Simulation summary

crystal	symmetry	theory	remark	direct absorption edge (α = 1 μm⁻¹) [eV]	calculated E<sub>onset</sub> − E<sub>g</sub> [eV]	direct absorption edge (α = 10 μm⁻¹) [eV]	absorption coefficient at 589 nm from direct transitions [per μm]	theoretical maximum power conversion efficiency of a 0.5 μm thick solar cell from direct absorption [%]
rhombohedral Na<sub>4</sub>Tb<sub>3</sub>BiS<sub>8</sub>	R-3m, rhombohedral	r2SCAN shifted to the HSE06 gap	4f levels left out	3.57	0.45	3.93	0.00	0.8
monoclinic RbNaTlF<sub>3</sub>	P2<sub>1</sub>/m, monoclinic	r2SCAN shifted to the HSE06 gap	-	3.86	0.02	3.88	0.00	0.1
GeCl2	C2/c	r2SCAN+rVV10 shifted to the HSE06 gap	-	3.53	0.57	3.95	0.00	1.4
triclinic Mg<sub>3</sub>FeO<sub>4</sub>	P-1, triclinic	r2SCAN+U shifted to the HSE06 gap	-	3.81	0.48	3.86	0.00	0.3
monoclinic LuO(OH)	P2<sub>1</sub>/m, monoclinic	r2SCAN shifted to the HSE06 gap	-	6.03	0.44	6.69	0.00	0.0
orthorhombic Na<sub>2</sub>UO<sub>2</sub>(BO<sub>3</sub>)	Cmcm, orthorhombic	r2SCAN+U shifted to the HSE06 gap	-	4.92	1.35	6.33	0.00	0.1
MnAl2O4	Imma	r2SCAN+U shifted to the HSE06 gap	-	4.44	1.30	6.32	0.00	0.3
tetragonal Tl<sub>3</sub>ZnBr<sub>5</sub>	I4/mcm, tetragonal	r2SCAN shifted to the HSE06 gap with spin–orbit coupling	-	3.46	0.11	3.76	0.00	1.5
K2UCl6	P-1	r2SCAN+U shifted to the HSE06 gap	-	4.74	1.50	5.65	0.00	0.2
La6UO12	R-3	r2SCAN shifted to the HSE06 gap	-	4.47	0.73	4.92	0.00	0.1
monoclinic MgVAs<sub>2</sub>O<sub>7</sub>	P2<sub>1</sub>/c, monoclinic	r2SCAN+U shifted to the HSE06 gap	-	3.67	0.06	4.42	0.00	0.6
tetragonal Cs<sub>3</sub>Pb<sub>2</sub>I<sub>2</sub>Cl<sub>5</sub>	I4/mmm, tetragonal	r2SCAN+rVV10 shifted to the HSE06 gap	-	2.98	0.01	3.67	0.00	4.7
rhombohedral K<sub>2</sub>Zr(OH)<sub>6</sub>	R-3, rhombohedral	r2SCAN shifted to the HSE06 gap	-	7.15	0.06	7.17	0.00	0.0
C20H32Cl9In3P4	P1	r2SCAN+rVV10 shifted to the HSE06 gap	-	4.39	0.13	5.29	0.00	0.0
monoclinic Pb<sub>2</sub>P<sub>2</sub>S<sub>6</sub>	P2<sub>1</sub>/c, monoclinic	r2SCAN shifted to the HSE06 gap	-	3.18	0.19	3.51	0.00	2.7
triclinic ordered Sr<sub>1.5</sub>Ca<sub>0.5</sub>NiWO<sub>6</sub>	P1, triclinic	r2SCAN+U shifted to the HSE06 gap	-	4.56	0.16	4.65	0.00	0.0
trigonal Cs<sub>2</sub>HfF<sub>6</sub>	P-3m1, trigonal	r2SCAN shifted to the HSE06 gap	-	9.75	0.17	9.95	0.00	0.0
triclinic C<sub>15</sub>H<sub>13</sub>ClN<sub>4</sub>O	P-1, triclinic	r2SCAN+rVV10 shifted to the HSE06 gap	-	4.28	0.04	4.28	0.00	0.0
rhombohedral RbScGa<sub>2</sub>Cl<sub>6</sub>	R3, rhombohedral	r2SCAN+rVV10 shifted to the HSE06 gap	-	3.98	0.03	4.17	0.00	0.0
orthorhombic CmSeI	Pmmn, orthorhombic	r2SCAN+rVV10 shifted to the HSE06 gap	-	3.20	0.12	3.31	0.00	2.8
Li2MgMnBr6	R3	r2SCAN+U shifted to the HSE06 gap	-	4.93	0.11	5.34	0.00	0.0
C8H10N2O2	P21	r2SCAN+rVV10 shifted to the HSE06 gap	-	4.95	0.00	5.06	0.00	0.0
triclinic BaLaMnNbO<sub>6</sub>	P1, triclinic	r2SCAN+U shifted to the HSE06 gap	-	3.55	0.07	3.78	0.00	1.0
Ca(ClO4)2·4H2O	P-1	r2SCAN+rVV10 shifted to the HSE06 gap	-	8.33	0.65	9.17	0.00	0.0
monoclinic C<sub>15</sub>H<sub>10</sub>CsNO<sub>5</sub>	P2<sub>1</sub>, monoclinic	r2SCAN+rVV10 shifted to the HSE06 gap	-	3.19	0.08	3.59	0.00	2.7
triclinic C<sub>18</sub>H<sub>14</sub>ClNO<sub>4</sub>	P-1, triclinic	r2SCAN+rVV10 shifted to the HSE06 gap	-	4.28	0.07	5.05	0.00	0.0
tetragonal CdAlBO<sub>4</sub>	I-4, tetragonal	r2SCAN shifted to the HSE06 gap	-	5.41	0.56	6.16	0.00	0.0
orthorhombic TlTaV<sub>2</sub>O<sub>8</sub>	Pnma, orthorhombic	r2SCAN shifted to the HSE06 gap	-	4.04	0.09	4.28	0.00	0.0
monoclinic KLiPuO<sub>3</sub>	P2<sub>1</sub>/m, monoclinic	r2SCAN shifted to the HSE06 gap	-	2.86	0.20	3.41	0.00	5.7
monoclinic Bi<sub>3</sub>GaO<sub>6</sub>	P2<sub>1</sub>/c, monoclinic	r2SCAN shifted to the HSE06 gap with spin–orbit coupling	-	2.86	0.12	3.10	0.00	5.9
hexagonal TlNiCl<sub>3</sub>	P6<sub>3</sub>/mmc, hexagonal	r2SCAN+U shifted to the HSE06 gap	-	4.32	0.13	4.51	0.00	0.0
trigonal Rb<sub>3</sub>I<sub>2</sub>Cl	P-3m1, trigonal	r2SCAN shifted to the HSE06 gap with spin–orbit coupling	-	4.72	0.13	5.75	0.00	0.0